Zn₆S₅Se [No. 156] by optB88-vdW → calculated widest gap near the Fermi level 1.870 eV, calculated gap between filled and empty levels 1.870 eV
Ga6PAs2Sb3 [Pm] by PBE → lattice constant a 5.920 Å, lattice constant b 4.204 Å, lattice constant c 12.64 Å, density 5.090 g/cm³, mean distance to the nearest neighbour 2.512 Å, β of the conventional cell 90.03 °
ordered In₀.₅Al₀.₅N [No. 156], neutral Cu in an interstitial position, supercell size: 36 atoms by PBE → largest shift of a host atom 0.167 Å
Bi₂RuFeO₆ [No. 146], neutral Li in an interstitial position, 30-atom cell, chemical potentials of the pure elements by AM05 (remark: not the ground state; doubtful: it includes the strain energy of another functional's geometry) → formation energy -0.75 eV
beta-Bi₂Pd, Sn on the Bi site, 1-in-18 doping, with -1.2% equibiaxial strain parallel to (001) by PBE+D3(BJ) → lattice constant a 3.334 Å, lattice constant c 12.79 Å, mean distance from the doped site to its 13 nearest neighbours 3.319 Å, change in volume per atom -0.573 %
ordered SnS₁.₅Se₀.₅ [No. 1] by PET-MAD-S 1.6 (machine-learned potential) → volume 29.0 Å³ per atom
La₃YO₆ [No. 156], (112̄0) facet, d_slab = 3.8 Å by PBEsol → calculated smallest direct gap 2.876 eV
ordered Ga₀.₇₅Al₀.₂₅As [No. 8], (010) facet, d_slab = 6.1 Å by HSE06@PBE → electron affinity 4.23 eV